When ZnTiN₂ (zinc titanium nitride) (space group I4̄2d) (+3.38% shear strain between [001] and [100]) is calculated with r2SCAN, the static dielectric constant is 15.

When HgMg2SSe2 (space group P3m1) is calculated with PBEsol (remark: doubtful), the static dielectric constant is 11.

When In2Ga3N5 (space group Imm2) is calculated with HSE06 (remark: doubtful), the hole mass (harmonic mean over directions) is 0.394 m_e.

We ran PBEsol on ordered Zn₀.₄Cd₀.₆S₀.₂Se₀.₈ (space group Imm2) (-0.75% biaxial strain in the (001) plane) and found that its energy relative to the unstrained cell is 0.506 meV/atom and its mean in-plane stress, positive in tension is -0.435 GPa.

When ordered In₀.₈Ga₀.₂As₀.₂Sb₀.₈ (space group Imm2) (-1.2% biaxial strain in the (001) plane) is calculated with HSE06, the calculated smallest direct gap is 0.210 eV.

We ran HSE06 on the Ti-Ni compound TiNi₂ (space group Fd3̄m) and found that its density of states within about 0.2 eV of the Fermi level is 0.538 states/eV per atom, its shear modulus (Hill average) is 77.55 GPa, its Young's modulus (Hill average) is 206.3 GPa, its elastic constant C11 is 318.6 GPa, its elastic constant C12 is 144.0 GPa and its elastic constant C44 is 71.65 GPa.

When ScIr3 (space group Pm-3m) (on the lattice of VIr3) is calculated with LDA, the density of states within about 0.2 eV of the Fermi level is 0.902 states/eV per atom and the mean Fermi velocity is 4.581 10⁵ m/s.

We ran PBEsol on calcium aluminum selenide (CaAl₂Se₄) (space group I4̄2m) and found that its elastic constant C44 is -2.18 GPa.